HSE06 (partly with r2SCAN force constants) + T-matrix and Boltzmann transport gives the C_O defect in argutite (germanium(IV) oxide) (charge -1, 1 unpaired electron, no free-carrier scattering, 1e20 defects/cm³) (remark: the same calculation in r2SCAN missed its lab check on dopants that give free carriers; the defect's scattering is probably a little low; leaves out scattering by the defect's spin or reorientation) a mean phonon scattering rate at 1.5 THz due solely to defect-induced IFC changes of 0.084 ns⁻¹, a mean phonon scattering rate at 2 THz due solely to defect-induced IFC changes of 0.26 ns⁻¹, a mean phonon scattering rate at 3 THz due solely to defect-induced IFC changes of 1.5 ns⁻¹, a mean phonon scattering rate at 4 THz due solely to defect-induced IFC changes of 11 ns⁻¹, a mean phonon scattering rate at 6 THz due solely to defect-induced IFC changes of 52 ns⁻¹ and a mean phonon scattering rate at 8 THz due solely to defect-induced IFC changes of 34 ns⁻¹. r2SCAN + T-matrix and Boltzmann transport predicts that V on Ga's site in ZnInGaO4 (R3m) (ordered model, charge +2, no free-carrier scattering, 1e20 defects/cm³) (remark: this method missed its lab check on dopants that give free carriers; the defect's scattering is probably a little low; the real, disordered material conducts heat much less well) has a mean phonon scattering rate at 0.5 THz due solely to defect-induced IFC changes of 0.0089 ns⁻¹.